Computed values

Crystal  System  Theory  Remark  Computed mean in-gap impurity-band position ⟨E_IB⟩ − E_VBM [eV]  Computed E_bottom(in-gap impurity band) − E_V [eV]  Computed energy above the VBM of the top of the impurity band in the bandgap [eV]  Filling fraction of the dopant-induced band in the gap [%]  Fraction of the in-gap impurity band localized on S [%]  Combined contribution of the sites adjacent to the S dopant to the in-gap defect band [%]
S-doped In2O3 (Ia-3, 9.5×10²⁰ cm⁻³, 2.08% of O sites substituted)  periodically repeated neutral dopants, lattice constants fixed at the undoped r2SCAN values, no SOC  r2SCAN meta-GGA  not checked against measurements  0.25  0.03  0.45  100  20  7